monoclinic PdAuZn (Cm, No. 8) by r2SCAN -> mean Bader basin volume (Pd) 16.3 Å³, mean Bader basin volume (Au) 18.2 Å³, mean Bader basin volume (Zn) 11.4 Å³
tetragonal Fe13Co3 (P4/mmm, No. 123) by r2SCAN -> mean Bader basin volume (Fe) 11.4 Å³, mean Bader basin volume (Co) 11.9 Å³
monoclinic Ti4Zn5Ga2 (P2/m, No. 10) by r2SCAN -> mean Bader basin volume (Ti) 12.1 Å³, mean Bader basin volume (Zn) 17.1 Å³, mean Bader basin volume (Ga) 17.8 Å³
cubic SrAuAl (P213, No. 198) by r2SCAN -> mean Bader basin volume (Sr) 21.5 Å³, mean Bader basin volume (Au) 43.0 Å³, mean Bader basin volume (Al) 15.0 Å³
monoclinic MgVSi2O6 (C2/c, No. 15) by r2SCAN+U -> mean Bader basin volume (Mg) 4.6 Å³, mean Bader basin volume (V) 11.2 Å³, mean Bader basin volume (Si) 2.8 Å³, mean Bader basin volume (O) 14.6 Å³
monoclinic LiTl2YBr6 (P21/c, No. 14) by r2SCAN+rVV10 -> mean Bader basin volume (Li) 3.9 Å³, mean Bader basin volume (Tl) 31.5 Å³, mean Bader basin volume (Y) 14.6 Å³, mean Bader basin volume (Br) 37.2 Å³
hexagonal La2Pd6As3 (P-62m, No. 189) by r2SCAN -> mean Bader basin volume (La) 21.0 Å³, mean Bader basin volume (Pd) 19.0 Å³, mean Bader basin volume (As) 18.8 Å³
tetragonal GdFe4Al8 (I4/mmm, No. 139) by r2SCAN -> mean Bader basin volume (Gd) 16.9 Å³, mean Bader basin volume (Fe) 19.9 Å³, mean Bader basin volume (Al) 11.8 Å³
cubic ScCuAuZn (F-43m, No. 216) by r2SCAN -> mean Bader basin volume (Sc) 10.3 Å³, mean Bader basin volume (Cu) 16.0 Å³, mean Bader basin volume (Au) 23.6 Å³, mean Bader basin volume (Zn) 14.0 Å³
orthorhombic BaAu4Si (Cmcm, No. 63) by r2SCAN -> mean Bader basin volume (Ba) 24.1 Å³, mean Bader basin volume (Au) 24.4 Å³, mean Bader basin volume (Si) 14.4 Å³
CaRuPtGe2 (I-4m2) by r2SCAN -> mean Bader basin volume (Ca) 13.5 Å³, mean Bader basin volume (Ru) 19.3 Å³, mean Bader basin volume (Pt) 22.4 Å³, mean Bader basin volume (Ge) 17.8 Å³
monoclinic TlCdScTe3 (P21/m, No. 11) by r2SCAN+rVV10 -> mean Bader basin volume (Tl) 31.9 Å³, mean Bader basin volume (Cd) 20.8 Å³, mean Bader basin volume (Sc) 12.2 Å³, mean Bader basin volume (Te) 42.1 Å³
hexagonal CaMg2(SO4)3 (P63/m, No. 176) by r2SCAN -> mean Bader basin volume (Ca) 12.9 Å³, mean Bader basin volume (Mg) 4.7 Å³, mean Bader basin volume (S) 3.4 Å³, mean Bader basin volume (O) 15.7 Å³
monoclinic K2RuBr4Cl2 (C2/m, No. 12) by r2SCAN+rVV10 -> mean Bader basin volume (K) 21.5 Å³, mean Bader basin volume (Ru) 13.4 Å³, mean Bader basin volume (Br) 34.5 Å³, mean Bader basin volume (Cl) 28.6 Å³
cubic LaMgCuIn (F-43m, No. 216) by r2SCAN -> mean Bader basin volume (La) 23.5 Å³, mean Bader basin volume (Mg) 8.2 Å³, mean Bader basin volume (Cu) 26.3 Å³, mean Bader basin volume (In) 36.1 Å³
tetragonal Ni15RhAl4 (P4/mmm, No. 123) by r2SCAN -> mean Bader basin volume (Ni) 12.5 Å³, mean Bader basin volume (Rh) 14.2 Å³, mean Bader basin volume (Al) 5.0 Å³